First-principles data

rhombohedral Ir4BiSb3Se4 [R3] was studied in BLYP, where its calculated band gap equals 0.9 eV. orthorhombic FeRh2Al8(001) [Immm] (16.0 Å film) was studied in r2SCAN (remark: not the ground state), where its calculated band gap equals 0.0 eV. orthorhombic Zr2Ti3C5(010) [Immm] (8.9 Å film) was studied in HSE06, where its calculated band gap equals 0.0 eV. Within TM, orthorhombic ScAu3 [Pmmn] is found to have a calculated band gap of 0.0 eV. CaPt2Ga2 [I4/mmm] was studied in MS-B86bl, where its calculated band gap equals 0.0 eV. hexagonal Hf3Zr3GaBi2 [P-62m] was studied in HSE12s, where its calculated band gap equals 0.0 eV. orthorhombic In2Sn5(100) [Immm] (5.0 Å film) was studied in HSE06, where its calculated band gap equals 0.0 eV. monoclinic FeAs4(110) [C2/m] (10.5 Å film) was studied in r2SCAN (remark: doubtful: the gap is so narrow that the bands may be crossed or inverted), where its calculated band gap equals 0.0 eV. monoclinic Sr5AgO6(010) [C2/m] (10.5 Å film) was studied in HSE06, where its calculated band gap equals 0.0 eV. In the lab, Al0.5In0.5P (alloy, F-43m) shows a smallest direct gap of 2.61 eV (film, 6e+17 carriers per cm³, p-type cladding layer in laser structure, photoreflectance). tetragonal InAlP2(110) [I-42d] (6.0 Å film) was studied in PBEsol, where its calculated band gap equals 0.7 eV. A freestanding sheet of monoclinic Hf2VS4Te2 [C2/m] (1 layer) was studied in LDA, where its calculated band gap equals 0.0 eV. The (10-10) surface of Co4ZnGa3 [R-3m] (3.5 Å film) was studied in HSE06, where its calculated band gap equals 0.0 eV. The (001) surface of HfB12 [Fm-3m] (3.7 Å film) was studied in r²SCAN+rVV10, where its calculated band gap equals 0.0 eV. tetragonal NbRu2RhAl2(110) [P4mm] (4.3 Å film) was studied in GAM, where its calculated band gap equals 0.0 eV. Within r²SCAN+D3(BJ), a freestanding sheet of monoclinic AgBrCl [P2_1/m] (2 layers) is found to have a calculated band gap of 0.0 eV. monoclinic Ge2SbTe2Se [Pm] was studied in HSE06, where its calculated band gap equals 0.0 eV.